r2SCAN+rVV10 predicts that A15 W(100) on a rhombohedral Fe₂O₃(101̄1) substrate (remark: this method failed a lab check: work of separation) has a work of separation of 3.38 J/m².
r2SCAN+rVV10 with HSE06 band edges predicts that P-4m2 AlInAs2(001) [zincblende (100)] on I4/mmm K2UO4(001) has a valence offset (film less substrate) of 2.05 eV and a conduction offset (film less substrate) of 0.16 eV.